First-principles data

PBEsol predicts that the band of the bend of OH bonded to Si (the higher in wavenumber of 2 such; one mode per cell) at the reacting site after the step O-Hf(C5H5)(OH)2* + H2O → O-Hf(OH)3* + CpH (earlier: HfCp(NMe2)3 binds at O-H and loses NMe2 as HNMe2, then H2O replaces the grafted group's NMe2 with OH, releasing HNMe2 (twice)) on α-cristobalite SiO2(101) surface with 4.9 single silanol groups per nm² (1.6 nm² cell) (remark: not checked against measurements; the product may have lower forms) has a surface-normal component of the infrared intensity per cell of 13 km/mol.